Simulation summary

Cs2NaNbOF5 (I4mm), neutral Cs vacancy, 30-atom cell by GGA-PBEsol (remark: doubtful: the average over energy may be far from the value at the Fermi level itself, and can even change the other way) => DOS within ~0.4 eV of EF 0.294 states/eV per atom
Mg3Y3RhCuZn (P3), neutral Rh-on-Mg antisite, 27-atom cell by HSE06 hybrid DFT => DOS within ~0.4 eV of EF 0.618 states/eV per atom
Ag3SbTe4 (C2/m) by GGA-PBEsol => DOS within ~0.4 eV of EF 0.434 states/eV per atom
Ca2Ni4ZnP3 (P-4m2, tetragonal), P_Ni^× (site 1 of 3), cell size N_atoms = 30 by r2SCAN meta-GGA => DOS within ~0.4 eV of EF 0.431 states/eV per atom
Pd2AuSn (P4/mmm, tetragonal), Pd_Sn^×, cell size N_atoms = 32 by r2SCAN meta-GGA => DOS within ~0.4 eV of EF 0.417 states/eV per atom
Ta4IrC2 (P21/m, monoclinic), V_Ta^× (3-fold site), cell size N_atoms = 28 by TM => DOS within ~0.4 eV of EF 0.485 states/eV per atom
TiMoS2Se2 (P3m1, trigonal) by r²SCAN+D3(BJ) => DOS within ~0.4 eV of EF 0.265 states/eV per atom
Zr3Ti3CoSe2 (P31m), neutral Co-on-Zr antisite, 27-atom cell by GGA-PBEsol => DOS within ~0.4 eV of EF 0.858 states/eV per atom